OH-terminated m-HfO2(-111) (terminal OH: 2.3 nm⁻², bridging OH: 2.3 nm⁻²), Cl atom (bonded to Zr, and to 2 Hf of the surface) of intact adsorbed ZrCl4, coverage 0.76 per nm²; r²SCAN ΔSCF on r²SCAN+rVV10 geometries (remark: its lab check passed, but had no case like this; at best metastable, as a reacted form is lower; a bond of the surface opens); Cl 2p3/2 core ionization energy (relative to the vacuum level of the surface with no adsorbate, calibrated using one experimental peak) 203.54 eV